{"compound": "layered hexagonal phase of Zn0.67Mg0.33O with a calcium cation fraction of 16.7%, constrained to stay flat", "system": "stress-free, one quasi-random Zn24Mg16Ca8O48 cell", "method": "LDA", "remark": "not checked against measurements", "cell parameter a [Å]": 3.491, "c-axis length [Å]": 4.352}
{"compound": "layered hexagonal (held flat) ZnS with Mg on 25% of the cation sites", "system": "stress-free, one quasi-random Zn36Mg12S48 cell", "method": "r2SCAN+rVV10", "remark": "not checked against measurements", "cell parameter a [Å]": 4.028, "c-axis length [Å]": 5.631}
{"compound": "B/Gd co-doped zinc-blende AlN (12.5% B and 12.5% Gd, as fractions of cation sites)", "system": "stress-free, one quasi-random Al36B6Gd6N48 cell", "method": "r²SCAN", "remark": "not checked against measurements", "cell parameter a [Å]": 4.425}
{"compound": "rock salt Al0.67Sc0.33N with As on 4.17% of the anion sites", "system": "stress-free, one quasi-random Al32Sc16N46As2 cell", "method": "r²SCAN", "remark": "not checked against measurements", "cell parameter a [Å]": 4.296}
{"compound": "(110)-oriented BaTiO3/BaZrO3 perovskite superlattice", "system": "1 and 1 cation planes in turn, stress-free, space group P4mm, pseudocubic axes a ≤ b", "method": "r2SCAN+rVV10", "remark": "not checked against measurements", "lattice parameter along the a axis [Å]": 4.066, "lattice parameter b [Å]": 4.066, "cell length c [Å]": 4.181, "formula unit volume Vfu [Å^3]": 69.13, "mean angle subtended at a shared anion by adjacent octahedral cations [degrees]": 175.4}
{"compound": "o-ZrO2 (Pca2_1) anion-doped with S on 1.56% of the anion sublattice", "system": "stress-free, Zr32O63S cell", "method": "HSE06", "remark": "not checked against measurements", "cell parameter a [Å]": 5.285, "lattice constant b [Å]": 5.076, "c-axis length [Å]": 5.091}
{"compound": "TiO2:B,Ta (rutile, 1 B_Ti + 1 Ta_Ti in 16 f.u.)", "system": "lowest arrangement found, stress-free, space group P1, the ideal rutile cell's axes a ≤ b", "method": "r2SCAN+rVV10", "remark": "not checked against measurements; the rutile cell can't hold a distortion that may lower it", "lattice parameter along the a axis [Å]": 4.589, "lattice parameter b [Å]": 4.627, "cell length c [Å]": 2.944, "formula unit volume Vfu [Å^3]": 31.25, "maximum lattice angle deviation from 90° [degrees]": 0.2}
{"compound": "TiO2", "space_group": "P42/mnm", "system": "rutile-type structure", "method": "PBEsol", "unit-cell edge length a [Å]": 4.592, "unit cell dimension c [Å]": 2.939, "lab value": "a = 4.6, c = 2.94 Å (rutile type)"}
{"compound": "rs-ZnO with 25 cation% Na and 25 cation% Sc", "system": "stress-free, one quasi-random Zn24Na12Sc12O48 cell", "method": "r2SCAN+rVV10", "remark": "not checked against measurements", "cell parameter a [Å]": 4.371}
{"compound": "perovskite SrZrO3:Sc,Ta (1 Sc_Zr + 1 Ta_Zr per 8 f.u.)", "system": "lowest arrangement found, stress-free, space group P-1, pseudocubic axes a ≤ b ≤ c", "method": "LDA", "remark": "not checked against measurements", "lattice parameter along the a axis [Å]": 4.032, "lattice parameter b [Å]": 4.039, "cell length c [Å]": 4.041, "formula unit volume Vfu [Å^3]": 65.80, "mean angle subtended at a shared anion by adjacent octahedral cations [degrees]": 155.3, "maximum lattice angle deviation from 90° [degrees]": 0.5}
{"compound": "rock salt Al0.75Sc0.25N with Zn on 4.17% of the cation sites and Zr on 4.17% of the cation sites", "system": "stress-free, one quasi-random Al32Sc12Zr2Zn2N48 cell", "method": "r2SCAN+rVV10", "remark": "not checked against measurements", "cell parameter a [Å]": 4.211}
{"compound": "rs-Al0.75Sc0.25N with 8.33 cation% Zn and 8.33 cation% Hf", "system": "stress-free, one quasi-random Al28Sc12Hf4Zn4N48 cell", "method": "PBEsol", "remark": "not checked against measurements", "cell parameter a [Å]": 4.243}
{"compound": "sphalerite-type AlN with As on 2.08% of the anion positions", "system": "stress-free, Al48N47As cell", "method": "r²SCAN", "remark": "not checked against measurements", "cell parameter a [Å]": 4.396}
{"compound": "defective rutile TiO2 with 4 Ti substituted by V and 1 additional Ti atom removed in a cell of 12 formula units", "system": "lowest arrangement found, stress-free, space group P1, the ideal rutile cell's axes a ≤ b", "method": "LDA", "remark": "not checked against measurements", "lattice parameter along the a axis [Å]": 4.541, "lattice parameter b [Å]": 4.544, "cell length c [Å]": 2.889, "formula unit volume Vfu [Å^3]": 29.81, "maximum lattice angle deviation from 90° [degrees]": 0.2}
{"compound": "Be/Zr co-doped zinc-blende GaN (8.33% Be and 8.33% Zr, as fractions of cation sites)", "system": "stress-free, one quasi-random Ga40Be4Zr4N48 cell", "method": "r2SCAN+rVV10", "remark": "not checked against measurements", "cell parameter a [Å]": 4.492}
{"compound": "Sr-Sn co-doped h-BN-like GaN (12.5% Sr, 12.5% Sn of cation sites), constrained to be planar", "system": "stress-free, one quasi-random Ga36Sr6Sn6N48 cell", "method": "LDA", "remark": "not checked against measurements", "cell parameter a [Å]": 3.443, "c-axis length [Å]": 4.744}
{"compound": "Mg-Zr co-doped h-BN-like GaN (8.33% Mg, 8.33% Zr of cation sites), constrained to be planar", "system": "clamped to the wurtzite phase's (0001) plane at -2% biaxial strain, one quasi-random Ga40Mg4Zr4N48 cell", "method": "PBEsol", "remark": "not checked against measurements", "cell parameter a [Å]": 3.172, "c-axis length [Å]": 5.234}
{"compound": "Zn-Ge co-doped h-BN-like AlN (8.33% Zn, 8.33% Ge of cation sites), constrained to be planar", "system": "stress-free, one quasi-random Al40Zn4Ge4N48 cell", "method": "r²SCAN", "remark": "not checked against measurements", "cell parameter a [Å]": 3.299, "c-axis length [Å]": 4.229}
{"compound": "antimony-doped zinc blende GaN, 16.7 at.% on the cation sublattice", "system": "stress-free, one quasi-random Ga40Sb8N48 cell", "method": "r²SCAN", "remark": "not checked against measurements", "cell parameter a [Å]": 4.614}
{"compound": "Ca-Zr co-doped h-BN-like GaN (8.33% Ca, 8.33% Zr of cation sites), constrained to be planar", "system": "clamped to the wurtzite phase's (0001) plane at 0% biaxial strain, one quasi-random Ga40Ca4Zr4N48 cell", "method": "r2SCAN+rVV10", "remark": "not checked against measurements", "cell parameter a [Å]": 3.266, "c-axis length [Å]": 5.012}